Computed values

splitting of the silicon–nitrogen bond of Si(OH)2-NH in the Si(OH)2NH(SiH2NH) ring, a molecular model of silicon nitride, on reaction with H3PO4 in water, 3 additional explicit water molecules, 1 M etchant, associative mechanism by PBE0-D3(BJ)/SMD//B3LYP-D4 (remark: this method missed its lab check) → Gibbs energy change ΔG for forming the prereaction complex from the separated reactants at 25 °C -4.9 kJ mol⁻¹, ΔG(INT) vs. separated reactants (adduct, 25 °C) -53.1 kJ mol⁻¹, ΔG(isolated reactants → transition state 2) for cleavage of the Si–N bond at 25 °C -49.7 kJ mol⁻¹, free energy of the product complex with respect to the isolated reactants at 25 °C -121.0 kJ mol⁻¹
aqueous cleavage of the Ge-Si bond of Ge(OSiH3)2(SiH3)-SiH3 (a cluster model of SiGe under its native oxide) by HF, 3 additional explicit water molecules, 1 M etchant, associative mechanism by LC-ωPBE-D3(BJ)/SMD//B3LYP-D4 (remark: this method missed its lab check) → Gibbs energy change ΔG for forming the prereaction complex from the separated reactants at 25 °C 23.8 kJ mol⁻¹, ΔG(INT) vs. separated reactants (adduct, 25 °C) 52.5 kJ mol⁻¹, G_rel of transition state 2 (H transfer and Ge–Si bond rupture, 25 °C, zero at the isolated reactants) 163.3 kJ mol⁻¹, free energy of the product complex with respect to the isolated reactants at 25 °C 0.0 kJ mol⁻¹
the aqueous cleavage of the Si-N bond of Si(NH2)2-NH in the ring Si(NH2)2NH(SiH2NH)2 (a cluster model of silicon nitride) by water (helped by H3PO4), 3 further explicit waters, etchant at 1 mol/L, associative path by LC-ωPBE-D3(BJ)/SMD//B3LYP-D4 (remark: this method missed its lab check) → Gibbs energy change ΔG for forming the prereaction complex from the separated reactants at 25 °C -23.7 kJ mol⁻¹, ΔG‡(TS1) vs. separated reactants (Si–O formation, 25 °C) 17.5 kJ mol⁻¹, Gibbs free energy of the first intermediate (adduct) relative to the separated reactants at 25 °C 3.2 kJ mol⁻¹, Gibbs free energy change from the separated reactants to the second intermediate, an adduct, at 25 °C -46.1 kJ mol⁻¹, Gibbs free energy of TS3 (H transfer) relative to the separated reactants at 25 °C -27.0 kJ mol⁻¹, ΔG(INT3, adduct) vs. separated reactants at 25 °C -38.6 kJ mol⁻¹
splitting of the silicon model compound Si(OH)2F-SiH3 at the Si-Si bond by the HF2⁻ anion in water, 3 additional explicit water molecules, 1 M etchant, associative mechanism by ωB97M-V/C-PCM//B3LYP-D4 (remark: this method missed its lab check) → Gibbs energy change ΔG for forming the prereaction complex from the separated reactants at 25 °C 8.7 kJ mol⁻¹, ΔG‡(TS1) vs. separated reactants (Si–F formation, 25 °C) 26.4 kJ mol⁻¹, Gibbs free energy of the first intermediate (adduct) relative to the separated reactants at 25 °C 6.4 kJ mol⁻¹, Gibbs free energy of TS2 (Si–Si bond cleavage) relative to the separated reactants at 25 °C 59.4 kJ mol⁻¹, relative free energy of the bond-cleaved second intermediate bearing a new group on its center (25 °C, sum of isolated reactants set to zero) 35.5 kJ mol⁻¹, free energy of the product complex with respect to the isolated reactants at 25 °C -127.5 kJ mol⁻¹
oxidation of SiH2(GeH3)-H (a cluster analogue of SiGe) at its Si-H bond by ethaneperoxoic acid in aqueous media, reactants plus 3 explicit H2O, etchant conc. 1 M, multistep oxidative route by ωB97M-V/C-PCM//B3LYP-D4 (remark: this method missed its lab check) → Gibbs energy change ΔG for forming the prereaction complex from the separated reactants at 25 °C 36.7 kJ mol⁻¹, ΔG(INT) vs. separated reactants (adduct, 25 °C) 94.3 kJ mol⁻¹, second transition-state free energy at 25 °C for oxygen–hydrogen bond formation with hydrogen transfer and cleavage of the Si–H and O–O bonds, referenced to infinitely separated reactants 145.8 kJ mol⁻¹, free energy of the product complex with respect to the isolated reactants at 25 °C -390.4 kJ mol⁻¹
breaking of the germanium-germanium bond in Ge(GeH3)(OH)2-GeH3 (a molecular model of germanium) by liquid water, neat H₂O, associative path, 3 added explicit H₂O by ωB97M-V/C-PCM//B3LYP-D4 (remark: this method missed its lab check) → Gibbs energy change ΔG for forming the prereaction complex from the separated reactants at 25 °C 6.4 kJ mol⁻¹, Gibbs free energy of the first intermediate (adduct) relative to the separated reactants at 25 °C 106.5 kJ mol⁻¹, Gibbs free energy of TS2 (Ge–Ge bond cleavage) relative to the separated reactants at 25 °C 136.3 kJ mol⁻¹, relative free energy of the bond-cleaved second intermediate bearing a new group on its center (25 °C, sum of isolated reactants set to zero) 140.0 kJ mol⁻¹, free energy of the product complex with respect to the isolated reactants at 25 °C 11.1 kJ mol⁻¹
the aqueous cleavage of the Zr-O bond of Zr(OH)3-OZr(OH)3 (a cluster model of ZrO2) by OH⁻, 3 further explicit waters, etchant at 1 mol/L, hydrolysis by LC-ωPBE-D3(BJ)/SMD//B3LYP-D4 (remark: this method missed its lab check; includes the metal's uptake of water; the metal may hold too few waters; forms with a further bridge, which can be much lower, were left out) → Gibbs energy change ΔG for forming the prereaction complex from the separated reactants at 25 °C -86.8 kJ mol⁻¹, Gibbs free energy of activation for Zr–O bond cleavage at 25 °C relative to the separated reactants -37.1 kJ mol⁻¹, free energy of the product complex with respect to the isolated reactants at 25 °C -66.7 kJ mol⁻¹
aqueous cleavage of the Si-O bond of Si(OH)3-OCH3 (a cluster model of deposited SiO2) by HF, 3 additional explicit water molecules, 1 M etchant, associative mechanism by LC-ωPBE-D3(BJ)/SMD//B3LYP-D4 (remark: this method missed its lab check) → Gibbs energy change ΔG for forming the prereaction complex from the separated reactants at 25 °C 15.4 kJ mol⁻¹, ΔG‡(TS1) vs. separated reactants (Si–F formation, 25 °C) 68.1 kJ mol⁻¹, Gibbs free energy of the first intermediate (adduct) relative to the separated reactants at 25 °C 39.5 kJ mol⁻¹, TS2 free energy vs. free reactants (2 H transfers, 25 °C) 45.2 kJ mol⁻¹, Gibbs free energy change from the separated reactants to the second intermediate, an adduct, at 25 °C 21.7 kJ mol⁻¹, ΔG(TS3, Si–O cleavage) vs. separated reactants at 25 °C 26.4 kJ mol⁻¹
aqueous cleavage of the B-O bond of [B(OH)3-OSiH3]⁻ (a cluster model of borosilicate glass) by F⁻, microsolvated by 3 additional H2O, c(etchant) = 1 mol/L, dissociative path by r2SCAN-D4/SMD//B3LYP-D4 (remark: this method missed its lab check; continuum solvation is poor at so high a charge) → Gibbs energy change ΔG for forming the prereaction complex from the separated reactants at 25 °C 24.0 kJ mol⁻¹, Gibbs energy of the first transition state relative to the separated reactants (B-O breaks, 25 °C) 47.3 kJ/mol, G_INT − ΣG(isolated reactants) at 25 °C for the bond-broken intermediate with the vacated site unoccupied 13.5 kJ mol⁻¹, ΔG_TS2 relative to the free reactants (B-F bond forming, T = 25 °C) 45.2 kJ mol⁻¹, free energy of the product complex with respect to the isolated reactants at 25 °C 24.8 kJ mol⁻¹
aqueous cleavage of the In-O bond of In(OH)2(H2O)-OSn(OH)3 (a cluster model of an oxide of In, Ga, Zn or Sn, such as IGZO or ITO) by OH⁻, extra explicit H2O: 3, etchant: 1 mol/L, reaction type: hydrolysis by LC-ωPBE-D3(BJ)/SMD//B3LYP-D4 (remark: this method missed its lab check; includes the metal's uptake of water; the metal may hold too few waters; forms with a further bridge, which can be much lower, were left out) → Gibbs energy change ΔG for forming the prereaction complex from the separated reactants at 25 °C -114.1 kJ mol⁻¹, Gibbs free energy of activation for In–O bond cleavage at 25 °C relative to the separated reactants -76.3 kJ mol⁻¹, free energy of the product complex with respect to the isolated reactants at 25 °C -85.8 kJ mol⁻¹
P-O bond-breaking step in PSG wet etching by aqueous HF2⁻ (cluster model PO(OH)2-OSi(OH)3), 3 additional explicit water molecules, 1 M etchant, associative mechanism by PBE0-D3(BJ)/SMD//B3LYP-D4 (remark: this method missed its lab check) → Gibbs energy change ΔG for forming the prereaction complex from the separated reactants at 25 °C -36.6 kJ mol⁻¹, ΔG at 25 °C from the separated reactants to the first transition state (P–F bond formation with hydrogen transfer) 76.5 kJ mol⁻¹, ΔG(INT) vs. separated reactants (adduct, 25 °C) 57.9 kJ mol⁻¹, Gibbs free energy ΔG at 25 °C of the second transition state, involving cleavage of the P–O bond and 3 hydrogen transfers, referenced to infinitely separated reactants 78.2 kJ mol⁻¹, free energy of the product complex with respect to the isolated reactants at 25 °C -29.2 kJ mol⁻¹
the aqueous cleavage of the Si-N bond of Si(NHSiH3)(NH2)2-NHSiH3 (a cluster model of silicon nitride) by HF with H3O⁺, 3 further explicit waters, etchant at 1 mol/L, its parts already together, associative path by r2SCAN-D4/SMD//B3LYP-D4 (remark: this method missed its lab check) → Gibbs energy change ΔG for forming the prereaction complex from the separated reactants at 25 °C -30.6 kJ mol⁻¹, ΔG‡(TS1) vs. separated reactants (Si–F formation, 25 °C) -15.2 kJ mol⁻¹, Gibbs free energy of the first intermediate (adduct) relative to the separated reactants at 25 °C -104.4 kJ mol⁻¹, ΔG_TS2 relative to the free reactants (Si-O bond forming, T = 25 °C) -54.9 kJ mol⁻¹, Gibbs free energy change from the separated reactants to the second intermediate, an adduct, at 25 °C -85.5 kJ mol⁻¹, ΔG(INT3, adduct) vs. separated reactants at 25 °C -66.3 kJ mol⁻¹
the aqueous oxidation of the Si-Si bond of SiH3-SiH3 (a cluster model of silicon) by H2O2, 3 further explicit waters, etchant at 1 mol/L, multistep oxidation by PBE0-D3(BJ)/SMD//B3LYP-D4 (remark: this method missed its lab check) → Gibbs energy change ΔG for forming the prereaction complex from the separated reactants at 25 °C 27.6 kJ mol⁻¹, ΔG(separated reactants → TS1) for Si-O formation with 2 H transfers at 25 °C 97.3 kJ mol⁻¹, ΔG(INT) vs. separated reactants (adduct, 25 °C) 97.9 kJ mol⁻¹, G(TS2) − G(separated reactants) for Si–O bond making, Si–Si and O–O bond breaking and H transfer at 25 °C 122.2 kJ mol⁻¹, free energy of the product complex with respect to the isolated reactants at 25 °C -449.6 kJ mol⁻¹
aqueous cleavage of the Si-Si bond of SiH-Si at a corner of a ten-atom cage cut from silicon and capped with H, as on a (111) face (a cluster model of silicon) by F⁻, 3 additional explicit water molecules, 1 M etchant, associative mechanism by ωB97M-V/C-PCM//B3LYP-D4 (remark: this method missed its lab check) → Gibbs energy change ΔG for forming the prereaction complex from the separated reactants at 25 °C 41.6 kJ mol⁻¹, ΔG‡(TS1) vs. separated reactants (Si–F formation, 25 °C) 68.5 kJ mol⁻¹, Gibbs free energy of the first intermediate (adduct) relative to the separated reactants at 25 °C 52.1 kJ mol⁻¹, relative free energy of the bond-cleaved second intermediate bearing a new group on its center (25 °C, sum of isolated reactants set to zero) 86.2 kJ mol⁻¹, Gibbs free energy of intermediate 3 (bond cleaved, new group on the central atom) relative to the separated reactants at 25 °C 89.8 kJ mol⁻¹, free energy of the H-transfer transition state TS4 relative to the isolated reactants at 25 °C 96.7 kJ mol⁻¹
the aqueous cleavage of the Si-N bond of Si(NH2)3-NHSi(NH2)3 (a cluster model of silicon nitride) by HF, 3 further explicit waters, etchant at 1 mol/L, associative path by LC-ωPBE-D3(BJ)/SMD//B3LYP-D4 (remark: this method missed its lab check) → Gibbs energy change ΔG for forming the prereaction complex from the separated reactants at 25 °C -18.6 kJ mol⁻¹, ΔG‡(TS1) vs. separated reactants (Si–F formation, 25 °C) 15.9 kJ mol⁻¹, Gibbs free energy of the first intermediate (adduct) relative to the separated reactants at 25 °C -50.9 kJ mol⁻¹, Gibbs free energy change from the separated reactants to the second intermediate, an adduct, at 25 °C -9.9 kJ mol⁻¹, Gibbs free energy of TS3 (H transfer) relative to the separated reactants at 25 °C -1.4 kJ mol⁻¹, ΔG(INT3, adduct) vs. separated reactants at 25 °C -29.8 kJ mol⁻¹
HF2⁻ attack in water that cleaves the Si–O bond of SiF3-OGe(OH)3 (a molecular model of SiGe oxide), 3 additional explicit water molecules, 1 M etchant, associative mechanism by PBE0-D3(BJ)/SMD//B3LYP-D4 (remark: this method missed its lab check) → Gibbs energy change ΔG for forming the prereaction complex from the separated reactants at 25 °C 4.2 kJ mol⁻¹, Gibbs free energy of the first intermediate (adduct) relative to the separated reactants at 25 °C -31.4 kJ mol⁻¹, ΔG(TS2) vs. separated reactants (Si–F formation, 4 H transfers, 25 °C) 1.5 kJ mol⁻¹, Gibbs free energy change from the separated reactants to the second intermediate, an adduct, at 25 °C -38.0 kJ mol⁻¹, ΔG(TS3, Si–O cleavage) vs. separated reactants at 25 °C -21.0 kJ mol⁻¹, free energy of the product complex with respect to the isolated reactants at 25 °C -41.8 kJ mol⁻¹